[PBEsol] HfSi in Pnma, No. 62, random distribution of Hf on the Si sublattice, defect-to-lattice-site ratio 6.2:100, corresponding to 12% of the silicon positions: root-mean-square displacement of atoms from their ideal lattice positions = 0.20 Å, largest principal strain against the perfect crystal at equal volume (in any cell, uncertain by up to 2 points) = 2.7 %
[PBEsol] Al3Lu in Pm-3m, No. 221, random distribution of Lu on the Al sublattice, defect-to-lattice-site ratio 5.8:100, corresponding to 8% of the aluminum positions: root-mean-square displacement of atoms from their ideal lattice positions = 0.16 Å, largest principal strain against the perfect crystal at equal volume (in any cell, uncertain by up to 2 points) = 0.4 %
[PBEsol] CuAl in C2/m, antisite disorder, long-range order parameter 0.00, where 1 is ordered and 0 random (remark: the lattice partly rebuilt itself on relaxing; a cell changed shape, which a film might not allow; not fully relaxed): root-mean-square displacement of atoms from their ideal lattice positions = 0.86 Å, largest principal strain against the perfect crystal at equal volume (in any cell, uncertain by up to 2 points) = 6.1 %
[PBEsol] NiSi2 in Fm-3m, No. 225, random distribution of C on the Si sublattice, defect-to-lattice-site ratio 12.1:100, corresponding to 18% of the silicon positions (remark: the lattice partly rebuilt itself on relaxing; a cell changed shape, which a film might not allow; not fully relaxed): root-mean-square displacement of atoms from their ideal lattice positions = 0.67 Å, largest principal strain against the perfect crystal at equal volume (in any cell, uncertain by up to 2 points) = 5.0 %